Computed values

We ran DFT-PBEsol on NaIO$_{3}$ (#31) and found that its median energy of the optical transitions is 5.808 eV.